Simulation summary

DFT-r2SCAN predicts that monoclinic Pt2RhLa6 (space group P2_1/c) has a nearest-neighbour bond length d(La–Rh) of 2.78 Å and a nearest-neighbour bond length d(La–Pt) of 2.95 Å.
DFT-r2SCAN predicts that hexagonal MnNbB4 (space group P6/mmm) has a smallest boron–boron separation d_min of 1.75 Å, a nearest-neighbour bond length d(Mn–B) of 2.32 Å and a nearest-neighbour bond length d(Nb–B) of 2.44 Å.
r²SCAN+U predicts that monoclinic Mn2CuBa2F14 (space group C2/c) has a nearest-neighbour bond length d(Mn–F) of 1.77 Å, a nearest-neighbour bond length d(Cu–F) of 1.82 Å and a nearest-neighbour bond length d(Ba–F) of 2.57 Å.
DFT-r2SCAN predicts that monoclinic Bi3LiS5 (space group C2/m) has a nearest-neighbour bond length d(Li–S) of 2.53 Å and a nearest-neighbour bond length d(Bi–S) of 2.58 Å.
DFT-r2SCAN gives CsLiPbF6 (space group P312) a nearest-neighbour bond length d(Li–F) of 2.06 Å, a nearest-neighbour bond length d(Pb–F) of 2.08 Å and a nearest-neighbour bond length d(Cs–F) of 3.00 Å.
r²SCAN+U gives triclinic W2CuEuO8 (space group P-1) a nearest-neighbour bond length d(W–O) of 1.75 Å, a nearest-neighbour bond length d(Cu–O) of 1.88 Å and a nearest-neighbour bond length d(Eu–O) of 2.38 Å.
DFT-r2SCAN predicts that Pt2VAl (space group P4/mmm) has a nearest-neighbour bond length d(Pt–Al) of 2.61 Å and a nearest-neighbour bond length d(Pt–V) of 2.79 Å.
DFT-r2SCAN predicts that rhombohedral AlCuPdSr (space group R3m) has a nearest-neighbour bond length d(Pd–Al) of 2.53 Å, a nearest-neighbour bond length d(Cu–Al) of 2.54 Å and a nearest-neighbour bond length d(Sr–Cu) of 3.05 Å.
DFT-r2SCAN predicts that cubic Mg3KCs4F12 (space group Im-3m) has a nearest-neighbour bond length d(Mg–F) of 1.88 Å, a nearest-neighbour bond length d(K–F) of 2.49 Å and a nearest-neighbour bond length d(Cs–F) of 3.09 Å.
DFT-r2SCAN gives hexagonal Sn3PtIrRhLa3 (space group P-6) a nearest-neighbour bond length d(Rh–Sn) of 2.80 Å, a nearest-neighbour bond length d(Ir–Sn) of 2.91 Å, a nearest-neighbour bond length d(Pt–Sn) of 2.95 Å and a nearest-neighbour bond length d(La–Ir) of 3.07 Å.
r²SCAN+rVV10 predicts that orthorhombic ZnLa2P (space group Cmcm) has a smallest zinc–zinc separation d_min of 2.67 Å and a nearest-neighbour bond length d(La–P) of 2.92 Å.
DFT-r2SCAN gives orthorhombic Al4AuSr (space group Cmcm) a nearest-neighbour bond length d(Au–Al) of 2.51 Å, a smallest aluminum–aluminum separation d_min of 2.71 Å and a nearest-neighbour bond length d(Sr–Al) of 3.04 Å.
r²SCAN+U gives orthorhombic NpLi2O4 (space group Pnma) a nearest-neighbour bond length d(Np–O) of 1.88 Å and a nearest-neighbour bond length d(Li–O) of 1.89 Å.
DFT-r2SCAN predicts that orthorhombic Pt3LaGe (space group Cmcm) has a nearest-neighbour bond length d(Pt–Ge) of 2.40 Å and a nearest-neighbour bond length d(La–Pt) of 2.96 Å.
DFT-r2SCAN gives orthorhombic CoFeB (space group Fmmm) a smallest boron–boron separation d_min of 2.08 Å, a nearest-neighbour bond length d(Co–B) of 2.14 Å and a nearest-neighbour bond length d(Fe–B) of 2.16 Å.
DFT-r2SCAN predicts that tetragonal CeLaLi2O2Se2 (space group P4mm) has a nearest-neighbour bond length d(Ce–O) of 2.36 Å, a nearest-neighbour bond length d(La–O) of 2.38 Å and a nearest-neighbour bond length d(Li–Se) of 2.55 Å.